| compound | space group | method | result |
|---|---|---|---|
| CaPt4Si12 | Im-3 | r2SCAN | states at the Fermi level 0.51 per eV per atom |
| RuMn3Ti4 | Pmmm | r2SCAN | states at the Fermi level per eV per atom of its element (Ti 3d) 0.46; states at the Fermi level per eV per atom of its element (Mn 3d) 0.77; states at the Fermi level per eV per atom of its element (Ru 4d) 0.15 |
| NiMgY4 | F-43m | r2SCAN | magnetisation 0.058 T; spin polarisation at Fermi level -7 % |
| In2Sc | Pnma | r2SCAN | mean Bader charge (Sc) 1.37 e; mean Bader charge (In) -0.68 e |
| PdRb5O2I | P4/mmm | r2SCAN+rVV10 | hole mass (in the ab plane) 7.8 m_e; hole mass (along c) 3.4 m_e |
| TmCrTeO6 | P-31c | r2SCAN+U | bulk over shear modulus 1.95; longitudinal sound speed 6.47 km/s; transverse sound speed 3.57 km/s; mean sound speed 3.98 km/s; Debye temperature 519 K; minimum lattice thermal conductivity 1.5 W/(m K) |
| PdNi3Mg4 | R-3m | r2SCAN | net magnetic moment 0.09 μB per atom |
| Hf4GeAs3 | P-3m1 | r2SCAN | mean Bader charge (Hf) 1.68 e; mean Bader charge (Ge) -1.79 e; mean Bader charge (As) -1.64 e |
| CaBi2Se4 | R-3m | r2SCAN+rVV10 | elastic constant (C11) 86.2 GPa; elastic constant (C12) 24.4 GPa; elastic constant (C13) 21.3 GPa; elastic constant (C33) 42.0 GPa; elastic constant (C44) 21.2 GPa; elastic constant (C14) 9.8 GPa |
| BaNpP2O8 | C2/c | r2SCAN+U | field gradient Vzz (Ba) -10.9 ×10²¹ V/m²; field gradient's asymmetry (Ba) 0.32; quadrupole coupling size (Ba) 62.1 MHz; highest NQR line (Ba) 31.6 MHz; field gradient Vzz (P) -0.64 ×10²¹ V/m²; field gradient's asymmetry (P) 0.57 |
| Ni6Ca2SiB | R-3m | r2SCAN | absorption of a small sphere in water (400 to 700 nm) 24 μm²/μm³; absorption of a small sphere in water (700 to 1350 nm) 5.2 μm²/μm³ |
| In2PtLa8 | C2/m | r2SCAN | volume 32.0 Å³ per atom |